Computed values

formula & space group & system & method & remark & result \\
\hline
ordered ZnSe$_{0.75}$Te$_{0.25}$ & #8 & - & PET-OMAD-S (machine-learned potential) & - & compression modulus 58 GPa \\
cubic BaNbO$_3$ & - & ε$_{biax}$ = -3% in the (001) plane & MACE-MPA-0 (machine-learned potential) & - & E$_{strain}$ 28.62 meV per atom; average in-plane stress (tensile positive) -11.60 GPa \\
Sr$_5$Si$_3$ & #140 & ε$_{biax}$ = +0.5% in the (001) plane & GGA-PBE & - & E$_{strain}$ 0.431 meV per atom; average in-plane stress (tensile positive) 0.312 GPa \\
WSbBi & #31 & - & PET-OMAD-S (machine-learned potential) & doubtful: it relaxed to a cell whose proportions differ from the given one's by over 8% & E$_{form}$ 0.5 eV atom⁻¹ \\
Co$_2$Ni$_2$Cu & #166 & ε$_{biax}$ = +1.5% in the (0001) plane & PET-OMat-S (machine-learned potential) & - & mean atomic volume 11 Å3/atom \\
ordered Sn$_{0.5}$Si$_{0.5}$C & #156 & - & r²SCAN & - & C13 58.26 GPa; C33 436.5 GPa; C44 99.80 GPa; Poisson's ratio from the Hill-averaged bulk and shear moduli 0.208; hardness (Vickers, empirical estimate) 18.87 GPa; polycrystalline longitudinal sound velocity 7.918 km s⁻¹ \\
V$_3$MoO$_6$ & #146 & ε$_{biax}$ = +1.6% in the (0001) plane & r²SCAN & doubtful & density of states N(E) averaged over approximately E$_F$ ± 0.2 eV 0.455 states/eV per atom; spin polarisation near the Fermi level 96.56 %; largest local magnetic moment (spin contribution) 1.980 Bohr magnetons; E$_{strain}$ 3.084 meV per atom; average in-plane stress (tensile positive) 3.541 GPa \\
WO3 & P-421m & +0.5% uniaxial strain along [110] & MACE-MPA-0 (machine-learned potential) & - & lowest optical-branch frequency at the BZ center (negative for an imaginary mode) 23.16 cm-1 \\